Within r²SCAN+rVV10, an inhibitor layer of dichlorodimethylsilane (bound by SiMe2Cl2 → SiC2H5Cl2* + ½ H2) on pristine Ru(0001) (supercell area of 1.57 nm²) (remark: this method missed its lab check on layers' densities and losses; a molecule has in effect broken) is found to have a reaction energy per added molecule from 0.6 to 1.3 per nm² of -1.59 eV and a reaction energy per added molecule from 1.3 to 1.9 per nm² of -0.70 eV.

A Ga atom (bonded to 5 O at 1.84 to 2.08 Å) in a-GaZnO (Ga:Zn = 5:1) (defect-free, melt-quenched sample 2) was studied in r²SCAN with semicore states (remark: such values missed their lab check; a learned potential made the glass), where its quadrupole interaction constant C_Q of the ⁷¹Ga nucleus equals -25.9 MHz.